{"formula": "low-density amorphous InGaZnO4 (5.24 g/cm³)", "case": "O atom (bonded to 1 In, 1 Ga and 1 Zn; to 2 In and 1 Ga without the defect; 3.21 Å from the defect) at interstitial H (charge -1; as a hydroxyl; nearest metals Zn at 2.4 Å, Zn at 2.5 Å, Zn at 2.6 Å, In at 3.1 Å and Ga at 3.3 Å)", "xc": "r²SCAN", "remark": "such values missed their lab check; a learned potential made the glass; metals trap two of the electrons, and in HSE06 such forms are almost never as stable as charge +1; includes a lasting rearrangement of the glass", "quadrupole coupling C_Q of ¹⁷O [MHz]": 5.09, "field-gradient asymmetry η": 0.39}